Simulation summary

- HgCd3Te4 (P-43m): DFT-HSE06 computed energy gap 1.1 eV [experimental value: Cd0.75Hg0.25Te (alloy, F-43m): optical gap 1.15 eV (film, electrodeposited as x = 0.72, annealed at 300 C with Hg loss, optical absorption)]
- Ag2GaAlO4 (P2/c), (12-1) surface: DFT-r2SCAN ionisation energy 5.4 eV
- barium strontium palladium oxide (Ba11Sr4PdO16) (#139): r²SCAN0 heat of formation -2.6 eV atom⁻¹
- magnesium zirconium nitride (Mg2ZrN2) (#164): r²SCAN+rVV10 surface energy γ of the lowest-energy face in its most stable termination 0.86 J m-2, WF of the most easily formed facet in its most stable termination 4.10 eV
- Ta4W intermetallic (#87): r²SCAN, from the Fermi surface mean plasma frequency 6.48 eV
- lanthanum molybdenum oxide (La2Mo2O9) (#1): DFT-r2SCAN ε∞ 4.37, frequency of the lowest Γ-point optical mode 59 cm^-1, ω_max(Γ) with LO–TO splitting 964 cm^-1
- NaInTe2 (I4/mcm), neutral In vacancy, In-rich: r²SCAN+rVV10 defect formation energy 3.2 eV
- (100) Ga3Ru(NO2)4(NO3)16 surface (#5): r²SCAN+rVV10 (remark: may be polar) specific surface energy 0.3 J m-2